Formula	Space group	Method	Result
Ge6SnTe8	R-3	hybrid DFT (HSE06)	calculated band gap 0.25 eV
Cd₄MgS₄Te	R3m, #160	HISS	calculated minimum direct energy gap 1.201 eV